RPBE on r2SCAN geometries predicts that substitutional Ge on the Ta site in amorphous Ta50N32O18 (average over sites) (remark: not checked against measurements; a learned potential made the glass; some hops end in hardly any well; sites were chosen for an easy hop of the host's atom) has a migration energy for exchange with a neighbouring Ta vacancy of 1.89 eV.